Simulation summary

According to r2SCAN ΔSCF on r2SCAN+rVV10 geometries, a surface O atom (bonded to Ti, and to Ta of the adsorbate; accepting an H bond from O; 0.1 Å above the adsorbate-free surface's top heavy atom) beside the adsorbed product of the step O-H* + Ta(NMe2)5 → O-Ta(NMe2)4* + HNMe2 on hydroxylated anatase TiO2(001), with 4.7 terminal OH per nm² (coverage 0.78 per nm²) (remark: its lab check passed, but had no case like this; the real surface's full reconstruction is left out; the product may have lower forms) has an O 1s core-level binding energy (CLBE, from the surface's pre-adsorption vacuum level, aligned to one measured peak) of 535.49 eV, an O 1s relative binding energy (substrate line set to zero) of -0.16 eV, an initial-state component of the O 1s binding energy shift with respect to the substrate line of -0.38 eV and a final-state contribution to the O 1s core-level shift relative to the substrate peak of 0.22 eV. At the r2SCAN + harmonic transition-state theory level, N migration by the interstitial mechanism in TiSi2 in Cmcm (in the fastest direction, along [001], under 1 bar each of NH3 and H2, as if the solution stayed dilute and no compound formed) (remark: not checked against measurements; an unconverged hop may be higher) shows a log10 permeability in atoms/(m·s) at 100 °C of -15.5, a log10 permeability in atoms/(m·s) at 400 °C of 1.9 and a log10 permeability in atoms/(m·s) at 800 °C of 10.2. According to RPBE + harmonic transition-state theory on rescaled r2SCAN geometries and vibrations, interstitial phosphorus diffusion in Pd in Fm3̄m, #225 (at 1 bar P2, assuming a dilute solution and no compound formation) (remark: not checked against measurements; run without spin, though r2SCAN would give the crystal moments; beyond the dilute limit, so only a formal value) has a log10 permeability in atoms/(m·s) at 100 °C of 25.7, a log10 permeability in atoms/(m·s) at 400 °C of 22.3 and a log10 permeability in atoms/(m·s) at 800 °C of 20.8. At the HSE06 band edges on the r2SCAN+rVV10 line-up level, a polar Pca2_1 ZrO₂(001) slab between the (110) faces of two molybdenum electrodes shorted together (8 cation planes thick, bcc Mo strained to fit the film, abrupt single-domain model, polarization counted from cubic fluorite, with 1/2 N added for each outermost cation at its top interface, polarized away from the top interface) (remark: this method missed its lab check) shows an n-type SBH (polarization away from the interface) of 1.92 eV, an electron Schottky barrier height with polarization pointing toward the interface of 1.86 eV, a Schottky barrier for holes Φ_Bp (P away from the contact) of 3.63 eV and a p-type SBH (polarization into the interface) of 3.70 eV. According to RPBE, Ti substituting for Al at the coincidence interface of Al3Sc(111) with Ru(0001) (one solute atom per 0.87 nm², matched at 3:13 surface cells, rotated by 16.1°, Ru strained by 2.7% and 2.7%) (remark: the same calculation in r2SCAN missed its lab check; an idealized interface, with no sites tried inside the Ru; the conductor would break within itself first) has a Rice-Wang ΔW_sep per solute, solute retained on the cleaved Ru surface (< 0 embrittling) of 0.26 eV. At the r2SCAN+rVV10 level, an isolated aluminum adatom on the (111) surface of platinum subjected to 1.5% tensile biaxial strain (remark: not checked against measurements; the slab's magnetism may be an artefact) shows an E_d (hopping, easiest direction) of 0.268 eV. At the DFT (r2SCAN) level, a Ga atom (bonded to 5 O; 3.81 Å from the defect) at an O vacancy (charge +2; the missing O was bonded to 1 In and 2 Ga; nearest metals Ga at 2.3 Å, Ga at 2.4 Å, In at 2.6 Å, Zn at 2.8 Å and Ga at 3.1 Å) in In-Ga-Zn oxide (amorphous, 2:3:1 metal atomic ratio) (remark: such values missed their lab check; a learned potential made the glass; includes a lasting rearrangement of the glass) shows a ⁷¹Ga quadrupole coupling constant (C_Q) of -9.2 MHz and an EFG asymmetry parameter η of 0.45. According to DFT (r2SCAN), cleavage through a sheet of interstitial Ni in the (111) plane of Si in Fd-3m (1.95 Ni per nm² or 1 per 4 primitive cells of the plane, neutral cell, cut between atomic planes 2.36 Å apart) has a largest magnetic moment on any atom after rigid separation by 2.2 Å of 0.79 μ_B and a largest magnetic moment on any atom after complete rigid separation of 0.90 μ_B. At the HSE06 (partly with r2SCAN force constants) + T-matrix and Boltzmann transport level, a magnesium interstitial (Mgᵢ) in OZn (+2 charge state, 1 × 10²⁰ defects per cm³, excluding phonon scattering by free carriers) (remark: the same calculation in r2SCAN missed its lab check on dopants that give free carriers; the defect's scattering is probably a little low; rough, as an atom is too loosely held to be harmonic) shows a mean phonon-defect scattering rate τ⁻¹ at a frequency of 1.5 THz of 5.2 ns⁻¹, a mean phonon-defect scattering rate τ⁻¹ at a frequency of 2 THz of 11 ns⁻¹, a mean phonon-defect scattering rate τ⁻¹ at a frequency of 3 THz of 98 ns⁻¹ and a mean phonon-defect scattering rate τ⁻¹ at a frequency of 4 THz of 110 ns⁻¹. According to LAK on r2SCAN geometries, a Ga atom (bonded to 4 O; 3.21 Å from the defect) at interstitial H (charge -1; as H on metal; nearest metals Ga at 1.6 Å, Zn at 2.7 Å, Ga at 3.1 Å, Ga at 3.2 Å and Zn at 3.3 Å) in In-Ga-Zn oxide (amorphous, 1:4:1 metal atomic ratio) (remark: such values missed their lab check; a learned potential made the glass; usually not the lowest form at this charge) has a ⁷¹Ga quadrupole coupling constant (C_Q) of -8.9 MHz. According to DFT (r2SCAN), InSb (F-43m) with N on 6.25% of the Sb sites (9.0×10²⁰ cm⁻³) (periodic array of neutral dopants, at the undoped r2SCAN+rVV10 lattice, site symmetry -43m) (remark: not checked against measurements) has an average bond length around N of 2.282 angstrom, a magnitude of the N off-centring from the lattice site of 0.00 angstrom and an average distance from the original host atom to its nearest neighbors before substitution of 2.824 angstrom. According to hybrid DFT (HSE06), the O_N defect near the interface of Si₃N₄ with the polar faces of GaN (interface 2 (Si₃N₄ on N-polar GaN(0001̄)), 6.0 Å into the GaN) (remark: one site in one model; shallow levels aren't counted) has a thermodynamically stable charge state for all Fermi levels in the GaN gap of 1 e.